Simulation summary

According to HISS + one-dimensional multiphonon theory with HSE06 coupling, Co at the Hf position in monoclinic hafnium oxide (space group P2₁/c) (N↑ − N↓ equivalent to 3 μB at q = +2 and 2 μB at q = +1, higher-lying local minimum at q = +2) (remark: the same atoms are lower as another defect; the spin is unsure; the host also self-traps holes; such values missed their lab check badly, and real capture can be far faster) has a hole trapping cross-section at 300 K, direct multiphonon mechanism, trap charge +1 before capture of 1.1e-17 cm².